Within rVV10, Ti2SnAsTe2 in No. 115 is found to have a ΔEf of -0.40 eV per atom.
Within DFT-HSE06, TiNbSnC in No. 186 is found to have a ΔEf of -0.70 eV per atom.
Pb2Mg2S3Se in R-3m was studied in mBEEF (remark: doubtful: it includes the strain energy of another functional's geometry), where its ΔEf equals -0.97 eV per atom.
Within DFT-r2SCAN, Cu2In in No. 129 is found to have a ΔEf of 0.04 eV per atom. In the lab, Cu2In (η, P63/mmc) shows a formation enthalpy of -24 kJ/mol.